DFT results

compound, case, method, remark, r(Ni···Cl) of the scissile bond in the transition structure [angstrom], "d_TS(Cl-Si), forming bond [angstrom]", "rigid-slab imaginary frequency at the first-order saddle point, given as a positive number [cm-1]", total net Bader charge of the adsorbed species in the TS geometry [e], change in forward activation energy on including zero-point energy [eV]
reaction NiCl2* + Si* → NiCl* + SiCl* on Ni-terminated δ-Ni2Si(100) (axes b < a < c) precovered with 13.4 Si per nm², 1.05 nm² cell, rev-vdW-DF2, "the barrier may be too low, as DFT didn't follow the whole path", 2.56, 2.26, 31, -1.00, 0.00